Computed values

When an In substitutional on Ge (InGe) in cristobalite-like germanium(IV) selenide [I-42d, #122] is calculated with r²SCAN+rVV10, the nearest-neighbour distance dNN of In (neighbour: Se), charge 0 is 2.56 Å and the off-center displacement of In (charge state 0) is 0.06 Å.
When As on Ga's site in beta-Ga2O3 [C2/m] (octahedral Ga site, neutral, averaged over directions) is calculated with r²SCAN + T-matrix and Boltzmann transport (remark: this method missed its lab check), the critical defect density nc for a 10% loss of lattice thermal conductivity (LTC) at 300 K is 8.3e+19 cm^-3.
We ran r²SCAN ΔSCF on r²SCAN+rVV10 geometries on an O atom (in a molecule with no bond to the surface; bonded to H and O; accepting an H bond from O, donating an H bond to O) of intact adsorbed H2O2 on SiO2(101) (α-cristobalite, single SiOH: 4.9 nm⁻²) (0.61 nm⁻² coverage) (remark: its lab check passed, but had no case like this) and found that its initial-state component of the O 1s binding energy shift with respect to the substrate line is 1.88 eV.
When an additional ruthenium atom in the amorphous Nb2O5 matrix (EF = E_CBM − Eg/2) is calculated with HSE06 on r²SCAN geometries (remark: not checked against measurements; a learned potential made the glass), the preferred charge state is 3 e.
We ran harmonic transition-state theory on RPBE//rev-vdW-DF2 on the reaction Ru(EtCp)(dmpd)* + O* → Ru(cyclo[C(CHCH3)CHCHCHCH])(dmpd)* + OH* on Ru(10-11) (dmpd: 2,4-dimethylpentadienyl) (remark: close to its periodic image, so may depend on the cell's size) and found that its log10(k_rev/s⁻¹) at 300 °C, per site at unit coverages is -7.9.
When an isolated Ca⁰–Ru⁰ atom pair (lowest-energy electronic solution found, vs. two non-interacting atoms) is calculated with scalar-relativistic r²SCAN (remark: not checked against measurements), the interatomic potential energy U(r) at r = 1.2 Å is 39.86 eV, the interatomic potential energy U(r) at r = 1.3 Å is 23.53 eV, the interatomic potential energy U(r) at r = 1.4 Å is 13.16 eV, the interatomic potential energy U(r) at r = 1.5 Å is 6.739 eV, the interatomic potential energy U(r) at r = 1.6 Å is 2.951 eV and the interatomic potential energy U(r) at r = 1.8 Å is -0.361 eV.
When a Cr substitutional on Si (CrSi) in 4H-carborundum [P63mc, #186] (4H polytype, charge -1, spin 3/2, on the quasi-cubic site of Si, about Cs symmetry, nucleus: C with 3 Si at 1.83 to 1.86 Å and 1 Cr at 2.00 Å, 2.0 Å from the atom with the most spin, mean of 2 alike) is calculated with r²SCAN on HSE06 geometries (remark: in a test radical the isotropic part was over 25% off the all-electron value), the carbon-13 contact hyperfine coupling is -12.1 MHz and the ¹³C anisotropic hyperfine parameter b (A∥ = a + 2b) is -1.10 MHz.
When a freestanding NW (wire axis ∥ [2-1-10], D = 0.85 nm) of hexagonal WC (tungsten monocarbide) [P-6m2, #187] (wire stoichiometry W8C8, 16 atoms in the 1D unit cell) is calculated with PBEsol on rescaled r²SCAN geometries (remark: this method missed its lab check on elements' work functions), the WF is 4.81 eV.
We ran r²SCAN + dilute-defect thermodynamics on rhombohedral MoAl5 [R-3c, #167] (off-stoichiometric, +0.2 at.% Mo) (remark: this method missed its lab check on diffusion in compounds; uses lower magnetic states in which it wasn't relaxed) and found that its effective activation energy for diffusion in the basal plane via the Al antisite-vacancy pair at 300 °C (formation + migration) is 10.34 eV.
We ran PBEsol on r²SCAN+rVV10 geometries on a cell of 16 MgO formula units in the NaCl structure with 2 Be substituting for Mg (one quasi-random atomic arrangement, (001) film strained -1% along both in-plane directions, symmetry P1, pseudo-cubic axes ordered a ≤ b) (remark: this method missed its lab check) and found that its electronic contribution to the permittivity along a is 3.16, its high-frequency dielectric constant along b is 3.18 and its c-axis electronic dielectric constant is 3.19.
When an isolated pair of neutral Rb and Nb atoms (lowest electronic state found, relative to the separate atoms) is calculated with scalar-relativistic CCSD(T) (remark: not checked against measurements), the interatomic potential energy U(r) at r = 0.9 Å is 308.4 eV, the interatomic potential energy U(r) at r = 1 Å is 202.3 eV, the interatomic potential energy U(r) at r = 1.1 Å is 134.3 eV, the interatomic potential energy U(r) at r = 1.2 Å is 89.77 eV, the interatomic potential energy U(r) at r = 1.3 Å is 60.45 eV and the interatomic potential energy U(r) at r = 1.4 Å is 40.73 eV.
When the F-F pair (FO–FO) in monoclinic hafnium dioxide (-1 charge state, spin-1/2, at O sites with 3 and 3 Hf neighbors at average distances of 2.08 and 2.08 Å respectively, near-C1 symmetry) is calculated with PBEsol on HSE06 geometries, the total fluorine spin population is 0.03 electrons, the total hafnium spin population is 0.65 electrons and the total oxygen spin population is 0.33 electrons.
When wurtzite ZnO co-doped with Na (8.33% of cation sites) and Y (8.33% of cation sites) (unstressed, disorder represented by a single Zn40Na4Y4O48 quasirandom cell) is calculated with r²SCAN+rVV10 (remark: this method missed its lab check), the optical dielectric constant normal to the c-axis is 4.14 and the optical dielectric constant along the c-axis is 4.16.
We ran RPBE//rev-vdW-DF2 on O3 adsorbed on Cu(111) (remark: the same calculation in rev-vdW-DF2 missed its lab check on binding energies; some starts fell apart, so it may be short-lived) and found that its G_ads (harmonic), 10 Pa, 200 °C is -0.27 eV, its G_ads (harmonic), 10 Pa, 300 °C is -0.02 eV and its G_ads (harmonic), 10 Pa, 400 °C is 0.23 eV.
When interstitial H diffusion in hexagonal TaN (tantalum mononitride) [P-6m2, #187] (without tunneling correction, parallel to [001] (fastest direction), H2 pressure of 1 bar, dilute-solution approximation, ignoring compound precipitation) is calculated with RPBE + harmonic transition-state theory on rescaled r²SCAN geometries and vibrations (remark: not checked against measurements), the log₁₀[Φ/(atoms m⁻¹ s⁻¹)] at 100 °C is -17.2, the log₁₀[Φ/(atoms m⁻¹ s⁻¹)] at 400 °C is -0.7 and the log₁₀[Φ/(atoms m⁻¹ s⁻¹)] at 800 °C is 6.9.
When pseudomorphic Ni on Cu(111) is calculated with RPBE (remark: the same calculation in r2SCAN+rVV10 missed its lab check on wetting), the incremental formation energy per atom of layer 1 vs. unstrained bulk metal (negative values indicate wetting) is 0.26 eV, the ΔE per atom for adding monolayer 2 from unstrained bulk metal is 0.03 eV, the ΔE per atom for adding monolayer 3 from unstrained bulk metal is 0.02 eV, the surface energy change Δγ at 1 ML, with the film metal referenced to its bulk is 0.71 J/m², the monolayer binding energy per adatom, relative to atoms in vacuum, for the first ML (> 0 if bound) is 3.88 eV and the energy per film atom to move the first monolayer from on top of the substrate to just below its top layer is -0.19 eV.
We ran PBE0-D3(BJ)/SMD//B3LYP-D4 on the Si-N bond-breaking reaction in wet etching of silicon nitride by aqueous H3PO4 plus H3O⁺ (cluster model Si(NHSiH3)2F-NHSiH3) (3 extra explicit H2O, [preassociated etchant] = 1 M, associative alternative to the lowest-energy path found) (remark: this method missed its lab check; ωB97M-V's Si-N barriers are far below those from measured etch rates) and found that its Gibbs free energy barrier at 25 °C (largest rise from the reactants or any preceding minimum) is 34.6 kJ mol⁻¹.
We ran r²SCAN+rVV10 on a surface Al atom (bonded to 6 Ru and 4 Al, and to W of the adsorbate; 0.1 Å below the adsorbate-free surface's top heavy atom) beside reacted W(CO)6 (split into C4O4W (on Al and Ru) and 2 × CO (on Ru)) on clean RuAl(110) (1.00 nm⁻² coverage) (remark: other products may be lower) and found that its Al-Ru bond length (min) is 2.52 Å, its maximum bond distance r_max(Al–Ru) is 2.63 Å, its minimum Al–Al bond length is 2.92 Å, its longest Al–Al bond length is 3.00 Å and its bond length between surface Al and adsorbate W is 2.75 Å.
We ran r²SCAN-D4/SMD//B3LYP-D4 on the cleavage of the Ge–Ge bond in Ge(GeH3)2(OH)-GeH3 (Ge cluster model) by HF in aqueous solution (with 3 extra water molecules treated explicitly, 1 mol L⁻¹ etchant, direct pathway involving no adduct) (remark: this method missed its lab check; ωB97M-V's barriers for Ge and SiGe are far above those from measured etch rates) and found that its Gibbs free energy barrier at 25 °C (largest rise from the reactants or any preceding minimum) is 130.8 kJ mol⁻¹ and its log10 of the per-bond transition state theory rate in s⁻¹ at 25 °C in 1 M etchant is -10.1.
When a Si-site vacancy (VSi) in tetragonal HfSiO4 (hafnium orthosilicate) [I41/amd, #141] (charge +1, spin 3/2, about Cs symmetry, nucleus: O with 1 Si at 1.78 Å and 2 Hf at 2.20 to 2.29 Å, 4.59 Å from the atom with the most spin, mean of 2 alike) is calculated with HSE06 (remark: this charge is never the stable one; a lower, rearranged state exists; the state is in doubt; the ground state is unsure), the ¹⁷O A_iso is -19.6 MHz, the ¹⁷O dipolar hyperfine coupling T (A∥ = a_iso + 2T) is -25.3 MHz, the oxygen-17 quadrupole coupling constant (QCC) is -6.90 MHz, the asymmetry parameter η is 0.61, the atomic spin population (Voronoi partitioning) is 0.472 electrons and the s-orbital spin population in the atom's PAW sphere is 0.011 electrons.
We ran r²SCAN on an O atom (bonded to 2 In and 2 Zn; 3.05 Å from the defect) at an O vacancy (charge 0; the missing O was bonded to 2 In and 1 Ga; nearest metals Ga at 1.5 Å, In at 1.8 Å, Zn at 3.2 Å, In at 3.3 Å and Zn at 3.4 Å) in non-crystalline In–Ga–Zn oxide with [In]:[Ga]:[Zn] = 5:1:6 (remark: such values missed their lab check; a learned potential made the glass; includes a lasting rearrangement of the glass) and found that its ¹⁷O quadrupolar coupling constant C_Q is 2.00 MHz and its electric field gradient asymmetry parameter is 0.24.
When Fe at an interstitial site (Fe_i) in monoclinic Al7GaN8 [Cm, #8] (chemically ordered alloy) is calculated with DD-RSH-CAM (remark: a lower state may be missing; a charge may not be stable; a further charge may be stable; this method missed its lab check), the minimum stable charge q_min is -2 e.
When V on Ni's site in NiAl [Pm-3m] is calculated with r²SCAN (remark: not checked against measurements), the formation energy above that of the most favorable V site, at the Ni-rich extreme where the formation energy of a native defect falls to zero is 1.43 eV, the formation energy above that of the most favorable V site, at the Al-rich extreme where the formation energy of a native defect falls to zero is 0.00 eV and the formation energy above that of the most favorable V site, for chemical potentials at the middle of their allowed range is 0.40 eV.
When a Zn atom (bonded to 4 O; 2.92 Å from the defect) at interstitial H (charge -1; as a hydroxyl; nearest metals Zn at 2.5 Å, In at 2.6 Å, In at 2.6 Å, Zn at 2.9 Å and Ga at 3.0 Å) in non-crystalline In–Ga–Zn oxide with [In]:[Ga]:[Zn] = 2:2:1 is calculated with r²SCAN (remark: such values missed their lab check; a learned potential made the glass; metals trap two of the electrons, and in HSE06 such forms are almost never as stable as charge +1; includes a lasting rearrangement of the glass), the ⁶⁷Zn quadrupole coupling C_Q (eQV_zz/h) is 6.9 MHz and the electric field gradient asymmetry parameter is 0.37.
When an O atom (bonded to 1 In, 1 Ga and 1 Zn; 3.16 Å from the defect) at an O vacancy holding two H (charge 0; as two H on metals; the missing O was bonded to 2 In and 2 Zn; nearest metals In at 1.9 Å, In at 2.2 Å, Zn at 2.3 Å, Zn at 2.3 Å and Ga at 3.4 Å) in InGaZnO4 (amorphous, low density, 5.24 g/cm³) is calculated with LAK on r²SCAN geometries (remark: such values missed their lab check; a learned potential made the glass), the ¹⁷O quadrupolar coupling constant C_Q is 4.35 MHz.
We ran harmonic transition-state theory on r²SCAN+rVV10//rev-vdW-DF2 on the reaction NH3* + Cl* → NH2* + HCl* on Ni/Si-terminated NiSi(010) (axes b < a < c) (remark: the same calculation in rev-vdW-DF2 missed its lab check on barriers) and found that its log10(k_rev/s⁻¹) at 300 °C, per site at unit coverages is 12.7.
When Nb vacancy in Al3Nb [I4/mmm] (D022 structure) is calculated with RPBE + defect scattering theory (remark: not checked against measurements; only the initial slope, as a whole at.% may add far less), the isotropic average of the dilute-limit defect resistivity per at.% is 105 μΩ cm per at.%.
When one H2 molecule in amorphous GeS2 (at one cell's bottleneck, in a ring of 9 Ge and 8 S atoms, centred 2.37 Å from the nearest atom of the undisturbed glass, closest contact H to S 2.49 Å) is calculated with r²SCAN+rVV10 (remark: not checked against measurements; a learned potential made the glass; the top is approximate, as no saddle converged), the ETS − E_gas for permeation (TS: highest point of the easiest path through the glass, gas: free-gas reference state) is 0.28 eV, the diffusion barrier (highest point on the lowest-barrier path through the glass, relative to the lowest-energy site) is 0.38 eV and the zero-point contribution to the permeation barrier is 0.08 eV.
When a surface Al atom (bonded to 7 Al, and to F of the adsorbate; 0.3 Å above the adsorbate-free surface's top heavy atom) beside reacted WF6 (split into F5W (on Al) and F (on Al)) on bare (111)-oriented aluminum surface (0.91 nm⁻² coverage) is calculated with r²SCAN ΔSCF on r²SCAN+rVV10 geometries (remark: its lab check passed, but had no case like this; other products may be lower), the Al 2p3/2 core-level binding energy relative to EF (calibrated against one experimental peak) is 72.87 eV, the Al 2p3/2 relative binding energy (substrate line set to zero) is 0.22 eV, the initial-state component of the Al 2p3/2 binding energy shift with respect to the substrate line is -0.07 eV and the Al 2p3/2 final-state shift vs. the substrate line is 0.29 eV.
When the reaction La-O + HF → La-F + H-O of one molecule with one La-O bond in La2Si2O7 glass (search over bonds of this kind, lowest result) is calculated with r²SCAN on r²SCAN+rVV10 geometries (remark: the same calculation in r2SCAN+rVV10 missed its lab check on reaction energies; a learned potential made the glass; the search is unsure in glasses with a metal; the attacked bond doesn't fully break), the reaction energy ΔE referenced to the isolated molecule and the bare glass, negative if favorable is -2.47 eV.
We ran r²SCAN + Boltzmann transport with a constant mean free path on cubic AlTiAu2 [Fm-3m, #225] (relaxed using the r2SCAN functional) (remark: not checked against measurements; the lattice has imaginary phonons at 295 K in one or more functionals) and found that its transverse ordinary magnetoresistance Δρ/ρ0 (three-axis mean, B × mean free path = 100 T·nm) is 0.47 %, its transverse ordinary magnetoresistance Δρ/ρ0 (three-axis mean, B × mean free path = 1000 T·nm) is 7.5 %, its orbital magnetoresistance with field parallel to current (average of three axes, B times mean free path = 100 T nm) is 0.36 % and its orbital magnetoresistance with field parallel to current (average of three axes, B times mean free path = 1000 T nm) is 6.4 %.
When the reaction Rh(EtCp)(chd)(g) + 35/2 H2(g) → Rh(s) + 13 CH4(g) (chd: 1,3-cyclohexadiene) is calculated with r²SCAN+rVV10//rev-vdW-DF2 (remark: this method missed its lab check, putting depositions too far uphill), the electronic energy change of the reaction, ΔE is -15.40 eV, the ΔG_rxn (200 °C, each gas at 1 bar) is -10.57 eV, the ΔG_rxn (300 °C, each gas at 1 bar) is -10.09 eV and the ΔG_rxn (400 °C, each gas at 1 bar) is -9.55 eV.